Simulation summary

With DFT-PBE, we obtain for 2H-SiC [P63mc] (at 12 GPa, started as wurtzite) (remark: doubtful: it includes the strain energy of another functional's geometry) an enthalpy relative to the P63mc phase (form 1) of 3.88 meV per atom.